compound; symmetry; functional; theoretical VBM–CBM gap [eV]; experimental value
BeHgSi2As4; I-4; DFT-HSE06; 1.7; -
VP2O7; P21; r2SCAN+U; 1.1; -
chalcopyrite ZnGeAs2; I-42d; DD-RSH-CAM with spin-orbit coupling; 1.1; band gap 1.15 eV (chalcopyrite, at Γ)
CaLaZn10; Pmmm; DFT-r2SCAN; 0.0; -